DFT results

[r2SCAN + SOC] Mo2N7Sr5 (No. 2): SOC-induced valence-band spin splitting = 0.00 meV, valence-band spin-splitting coefficient α = 0.00 eV Å, spin splitting of the conduction band = 0.00 meV, spin-splitting coefficient α_CB = 0.00 eV Å